Task: estimate the HSE12s result for the (100) surface of Ti2BN in Cmcm (7.8 Å film).
Answer: electron work function 3.69 eV

Task: estimate the r2SCAN meta-GGA result for a Mo₃Ti₄(101̄1) slab in R3̄m, no. 166 (11.3 Å film).
Answer: electron work function 3.20 eV

Q: What does r2SCAN meta-GGA give for a CuPd₂Sn₄(101̄1) slab in R3̄m, no. 166 (11.0 Å film)?
A: The electron work function is 4.45 eV.

Q: What does HSE06 hybrid DFT give for a Pd₄VW(101) slab in P4/mmm, no. 123 (10.6 Å film) (remark: doubtful)?
A: The electron work function is 4.52 eV.

Q: What does r2SCAN meta-GGA give for the (010) surface of Sr2MgPt2Sn3 in Cm (4.4 Å film)?
A: The electron work function is 3.41 eV.

Task: estimate the DFT-LDA result for a B₂Ir₃(010) slab in Fdd2, no. 43 (12.0 Å film).
Answer: electron work function 5.48 eV

Q: What does DFT (PBEsol) give for a Cu₂Ni₂Ru(0001) slab in R3̄m, no. 166 (10.2 Å film)?
A: The electron work function is 4.75 eV.

Task: estimate the optB86b-vdW result for an AlFe₂W(110) slab in P4/mmm, no. 123 (4.0 Å film) (remark: doubtful).
Answer: electron work function 4.79 eV